Simulation summary

Calculations on isolated Bi(ads) at step B (triangular microfacet) of Ru(0001) with r2SCAN+rVV10 (remark: this method missed its lab check on barriers; the program warned about an electronic state; the slab's magnetism may be an artefact) yield an energy barrier for an adatom at the upper step edge to descend by exchange with a step-edge atom of 0.960 eV and a step-edge (Ehrlich–Schwoebel) barrier for interlayer exchange, descent saddle minus terrace saddle of 0.886 eV.